F-covered Rh(111) at a coverage of 8.0 F atoms/nm², starting from the clean surface, periodic surface cell, 0.75 nm² in area
functional: RPBE//r2SCAN+rVV10
remark: r2SCAN+rVV10 missed its lab check on level shifts; r2SCAN+rVV10's magnetism here may be an artefact
work function: 6.81 eV
change in work function from the unmodified surface: 1.82 eV